Computed values

An O atom (bonded to 3 In; 3.42 Å from the defect) at an O vacancy holding two H (charge +2; as one H on metal and a hydroxyl; the missing O was bonded to 2 In and 1 Zn; nearest metals In at 2.0 Å, Zn at 2.5 Å, Zn at 2.8 Å, Zn at 3.7 Å and Ga at 4.0 Å) in reduced-density amorphous InGaZnO4 (ρ = 4.75 g cm⁻³) was studied in HSE06 on r2SCAN geometries (remark: such values missed their lab check; a learned potential made the glass; includes a lasting rearrangement of the glass), where its ¹⁷O quadrupole coupling C_Q (eQV_zz/h) equals 5.86 MHz.
the gas-phase reaction AuMe(PEt3) → AuMe + PEt3 was studied in a collision-limit estimate on CCSD(T)//PBE0-D3(BJ) (remark: not checked against measurements), where its log10 of an upper bound on the high-pressure rate constant in s⁻¹ at 200 °C equals -3.6, its log10 of an upper bound on the high-pressure rate constant in s⁻¹ at 300 °C equals 0.2 and its log10 of an upper bound on the high-pressure rate constant in s⁻¹ at 400 °C equals 2.8.
HF adsorbed on Ru(0001) precovered with 9.8 F per nm² (1.02 nm² cell) was studied in optB88-vdW//rev-vdW-DF2 (remark: the same calculation in rev-vdW-DF2 missed its lab check on clean surfaces; an adsorbed state may be short-lived), where its adsorption energy E_ads (negative = bound) equals -0.76 eV.
Within B2GP-PLYP-D3(BJ)//ωB97X-D3(BJ), the reaction BCl2(NCO)(g) → BCl2(g) + NCO(g) (remark: not checked against measurements) is found to have a D_0 of 5.76 eV.